When Ba3Y2WO9 (P-3m1) is calculated with r2SCAN (remark: has imaginary modes), the electronic dielectric constant is 4.28, the n is 2.07, the birefringence Δn is 0.005, the normal-incidence reflectance below the band gap is 0.121, the electronic polarizability is 29.1 Å³ per formula unit and the maximum polar-mode LO frequency ω_LO is 764 cm⁻¹.
We ran r2SCAN on bismuth magnesium titanate (Bi2MgTiO6) (P1) (remark: signs depend on the cell's orientation) and found that its piezoelectric stress constant (e11) is -3.12 C m⁻², its piezoelectric stress constant (e12) is -1.02 C m⁻², its piezoelectric stress constant (e13) is -0.17 C m⁻², its piezoelectric stress constant (e14) is -0.47 C m⁻², its piezoelectric stress constant (e15) is 1.72 C m⁻² and its piezoelectric stress constant (e16) is -0.48 C m⁻².
When Cs3(NH3)4F3 (I-43d) is calculated with r2SCAN, the frequency of the highest phonon mode is 3436 cm⁻¹, the phonon band center is 1059 cm⁻¹, the first-moment Debye temperature is 2032 K, the maximum phonon gap is 1556 cm⁻¹, the energy of zero-point lattice vibrations is 197.0 meV per atom and the specific heat c_v at 298 K is 0.568 J g⁻¹ K⁻¹.
When strontium hydroxychloride (Sr(OH)Cl) (P63mc) is calculated with r2SCAN, the Fröhlich polaron constant α of conduction electrons is 2.77, the E_b (electron polaron) is 111 meV, the polaron mass for electrons is 0.74 m₀ and the average LO phonon energy is 38 meV.
We ran r2SCAN on Zn3Se2S (Cc) and found that its elastic stiffness C11 is 120 GPa, its elastic stiffness C12 is 48.3 GPa, its elastic stiffness C13 is 39.9 GPa, its elastic stiffness C22 is 120 GPa, its elastic stiffness C23 is 40.2 GPa and its elastic stiffness C33 is 128 GPa.
When Co(CH4N2S)2(SCN)2 (P-1) is calculated with r2SCAN+rVV10, the square root of the per-axis mean-square displacement (MSD) of Co at 298 K is 0.134 angstrom, the square root of the per-axis mean-square displacement (MSD) of C at 298 K is 0.135 angstrom, the square root of the per-axis mean-square displacement (MSD) of N at 298 K is 0.160 angstrom, the square root of the per-axis mean-square displacement (MSD) of H at 298 K is 0.220 angstrom and the square root of the per-axis mean-square displacement (MSD) of S at 298 K is 0.152 angstrom.
We ran r2SCAN with spin–orbit coupling on electrons in La2SnS5 (Pbam) (remark: The undoped crystal's own electrons and holes change the coefficient by 10 μV/K or more up to 10¹⁹ per cm³ at 600 K and up to 10¹⁹ at 900 K, and the second set's often at heavier doping and lower temperature too. Those values hang on the gap, and on giving electrons and holes the same relaxation time. r2SCAN usually makes a gap too narrow. HSE06 gives these bands a gap of 0.60 eV) and found that its thermopower at 900 K for a doping level of 1e+18 cm⁻³ is -80 μV/K, its thermopower at 900 K for a doping level of 1e+19 cm⁻³ is -118 μV/K and its thermopower at 900 K for a doping level of 1e+20 cm⁻³ is -119 μV/K.
We ran HSE06 with spin–orbit coupling on conduction electrons in β-germanium nitride (P63/m) and found that its thermopower at 300 K for a doping level of 1e+18 cm⁻³ is -326 μV/K, its thermopower at 300 K for a doping level of 1e+19 cm⁻³ is -146 μV/K and its thermopower at 300 K for a doping level of 1e+20 cm⁻³ is -39 μV/K.